Simulation summary

## PdNiV (Imm2)
r2SCAN results
C44: 125 GPa
C55: 64.5 GPa
C66: 130 GPa

## TmRbP₄O₁₂ (P2₁/c)
r2SCAN results
electric field gradient (EFG) Vzz at rubidium nuclei: -3.02 ×10²¹ V/m²
Rb-site field-gradient asymmetry parameter: 0.46
absolute value of eQV_zz/h at the rubidium nucleus: 9.74 MHz
highest-frequency Rb NQR line: 5.04 MHz

## Au₂Ag₃Mg (Cmmm)
r2SCAN results
incompressibility: 108 GPa

## Ga₆AgMg₅ (Immm)
r2SCAN results
volume per atom: 18.1 Å3/atom